Computed values

MoSi2, ledge along [001] on the (110)-oriented surface, C11b structure, unreconstructed, one layer high, from the vicinal (530) surface with terraces 9.0 Å wide by PBEsol (remark: such dipoles came out smaller than the few measured ones) -> step-edge dipole p_step per unit cell along the step (positive if the work function drops) -0.559 D
TiN in Fm-3m, open step edge running parallel to [11-2] on N-terminated (111) terraces, unreconstructed single-layer step, from vicinal (153) with terrace width 4.5 Å, most stable edge termination in PBEsol at midpoint chemical potentials, its lowest-coordinated atom being 3-fold coordinated N, deficient by 1 N per period relative to the bulk and terraces by PBEsol (remark: such dipoles came out smaller than the few measured ones) -> step-edge dipole p_step per unit cell along the step (positive if the work function drops) 2.224 D
Cu in Fm-3m, step along [010] on the (100) surface, unreconstructed, one layer high, from the vicinal (301) surface with terraces 5.3 Å wide by PBEsol (remark: such dipoles came out smaller than the few measured ones) -> step-edge dipole p_step per unit cell along the step (positive if the work function drops) 0.080 D
WSi2, ledge along [1-10] on the (110)-oriented surface, C11b structure, unreconstructed, one layer high, from the vicinal (3 3 -2) surface with terraces 11.7 Å wide, second lowest-energy edge termination in PBEsol at midway chemical potentials, whose least coordinated atom is Si with 5 neighbours, stoichiometric by r2SCAN+rVV10 on rescaled PBEsol geometries (remark: such dipoles came out smaller than the few measured ones) -> step-edge dipole p_step per unit cell along the step (positive if the work function drops) -0.292 D